Simulation summary

PbI2 in P21/m | r²SCAN, of the electrons alone | Δn: 0.230 | refractive index (RI): 2.496 [expt.: PbI2 (P-3m1): refractive index = 2.7]
InTeCl in #58 | r²SCAN, of the electrons alone | Δn: 0.459 | refractive index (RI): 2.406
BiSeI in C2/m | r²SCAN, of the electrons alone | Δn: 0.748 | refractive index (RI): 2.828
NaGaTe2 in #140 | r²SCAN, of the electrons alone, at long wavelengths | Δn: 0.481 | refractive index (RI): 2.892
AgC4N3 in #2 | r²SCAN, of the electrons alone | Δn: 0.477 | refractive index (RI): 1.844
KB2F7 in #5 | r²SCAN, of the electrons alone, at long wavelengths | Δn: 0.018 | refractive index (RI): 1.321
K2TiOF4 in #99 | r²SCAN, of the electrons alone, at long wavelengths | Δn: 0.273 | refractive index (RI): 1.544
Tl2CdSiSe4 in #121 | r²SCAN, of the electrons alone, at long wavelengths | Δn: 0.092 | refractive index (RI): 2.822